Calculated properties

AgSnGaF6 (P312, #149), at a pressure of 5 GPa
functional: HSE06 hybrid DFT
calculated bandgap: 3.88 eV

Sc2S3 (C2/m)
functional: M08-HX
calculated bandgap: 4.32 eV
observed: Sc2S3 (Fddd): band gap = 2.8 eV

Cu2SnS3 (dicopper tin trisulfide) (Imm2, #44), +2% biaxial (001) strain at constant perpendicular cell length
functional: PBEsol+D3(BJ)
calculated bandgap: 0.00 eV

zinc-blende GaN (F-43m)
functional: RS-DDH
calculated bandgap: 3.07 eV
observed: band gap = 3.3 eV (cubic)

In7N3As3Sb (Imm2, #44), -2.4% [001] uniaxial strain, lateral dimensions fixed
functional: rMS-RPBEl
calculated bandgap: 0.00 eV

V3CrSe8 (P-3m1, #164)
functional: r2SCAN meta-GGA
calculated bandgap: 0.00 eV

YZrAu2Ge2 (P3m1, #156)
functional: AM05
calculated bandgap: 0.00 eV

Ag4Sn (C2/m, #12)
functional: HSE06 hybrid DFT
calculated bandgap: 0.00 eV

chalcopyrite AgAlS2 (I-42d), at 0.5 GPa
functional: r2SCANh
calculated bandgap: 3.20 eV
observed: AgAlS2 (chalcopyrite, I-42d) at ambient pressure: band gap = 3.13 eV

NiAs-type MgTe (P63/mmc), +1.5% shear strain between [1-100] and [11-20]
functional: HSE06 hybrid DFT
calculated bandgap: 1.47 eV
observed: unstrained MgTe (phase not stated): band gap = 3.49 eV

ordered Hf0.75Ti0.25TaGe (I4mm, #107)
functional: DFT (PBEsol)
calculated bandgap: 0.00 eV

ZrPt2Cu (I4/mmm), on the lattice of TiPt2Cu
functional: HSE06 hybrid DFT
calculated bandgap: 0.00 eV